## Cd3 P1 Sb1 (space group Pmm2), biaxial ε_∥ = +1%, (001) plane
PET-OMat-S (machine-learned potential) results
volume: 28.3 Å^3/atom

## O6 Sn1 Sr2 Ti1 (space group P4/mmm), under uniaxial strain of +0.5% in the [100] direction
MACE-MPA-0 (machine-learned potential) results
volume: 13.0 Å^3/atom